First-principles data

Formula, Space group, System, Functional, Remark, Density of states within about 0.4 eV of the Fermi energy [states/eV per atom]
silver cadmium gallium oxide (AgCd2GaO4), I-42m, "nitrogen incorporated on the oxygen sublattice (NO), 1/16 substitution", r2SCAN meta-GGA, -, 0.281
scandium vanadium aluminum oxide (ScV2AlO6), R3, "germanium incorporated on the aluminum sublattice (Ge_Al), 1/4 substitution", r2SCAN meta-GGA, "doubtful: the average over energy may be far from the value at the Fermi level itself, and can even change the other way", 0.243
titanium tungsten germanide (Ti4WGe3), C2/c, -, SCAN+rVV10, -, 0.685
ordered Ta0.5Nb0.5N, P321, "neutral nitrogen monovacancy (VN) (next to 3 Nb and 2 Ta), cell size N_atoms = 36", r²SCAN+rVV10, -, 0.203